SrBi2IrO6 (space group P21/c); DFT-r2SCAN; rigidity modulus 41.9 GPa; Young's modulus E 107 GPa; Poisson's ratio 0.27; mass density 8.90 g/cm^3; hydrostatic bulk modulus 75.3 GPa; universal anisotropic index 0.56
MgV2Rh3 (space group P4/mmm); DFT-r2SCAN; rigidity modulus 83.0 GPa; Young's modulus E 215 GPa; Poisson's ratio 0.30; mass density 8.55 g/cm^3; hydrostatic bulk modulus 175 GPa; universal anisotropic index 0.61